amorphous In-Ga-Zn oxide (In:Ga:Zn = 1:1:4), O atom (bonded to 4 Zn at 1.95 to 2.01 Å), defect-free, quenched sample 5 | HSE06 on r²SCAN geometries (remark: such values missed their lab check; a learned potential made the glass) | quadrupole coupling C_Q of ¹⁷O -1.71 MHz
a-InGaZnO₄ cooled at a rate of 3 × 10¹² K/s, O atom (bonded to 1 In, 1 Ga and 1 Zn; to 2 In, 1 Ga and 1 Zn without the defect; 3.21 Å from the defect) at an O vacancy (charge +2; the missing O was bonded to 1 In and 1 Ga; nearest metals In at 2.3 Å, Zn at 2.9 Å, Ga at 3.1 Å, In at 3.2 Å and In at 3.3 Å) | HSE06 on r²SCAN geometries (remark: such values missed their lab check; a learned potential made the glass; includes a lasting rearrangement of the glass; the sign means little, as η is near 1) | quadrupole coupling C_Q of ¹⁷O -4.01 MHz
amorphous phase of In-Ga-Zn-O with 1:4:1 cation stoichiometry, O atom (neighbours Ga at 1.86 Å (which has 5 O), Ga at 1.86 Å (3 O); 3.15 Å from the defect) at an O vacancy (charge 0; the missing O was bonded to 3 Ga; nearest metals Ga at 1.5 Å, Ga at 1.7 Å, Ga at 2.5 Å, Ga at 3.3 Å and Ga at 3.5 Å) | HSE06 on r²SCAN geometries (remark: such values missed their lab check; a learned potential made the glass) | quadrupole coupling C_Q of ¹⁷O 6.75 MHz | field-gradient asymmetry η 0.39
a-GaZnO (Ga:Zn = 2:1), O atom (bonded to 3 Ga; to 2 Ga and 1 Zn without the defect; 2.90 Å from the defect) at an O vacancy holding one H (charge +1; as H on metal; the missing O was bonded to 3 Ga; nearest metals Ga at 1.6 Å, Ga at 2.2 Å, Ga at 2.7 Å, Zn at 3.2 Å and Ga at 3.5 Å) | DFT (r2SCAN) (remark: such values missed their lab check; a learned potential made the glass) | quadrupole coupling C_Q of ¹⁷O 5.19 MHz | field-gradient asymmetry η 0.32